DFT results

formula, case, method, lattice constant a [Å], mean distance from the doped site to its 12 nearest neighbours [Å], change in volume per atom [%]
L12 CoPt₃, "gallium at the platinum position (Ga_{Pt}), substituted fraction x = 1/24", DFT (PBEsol), 3.827, 2.694, -0.255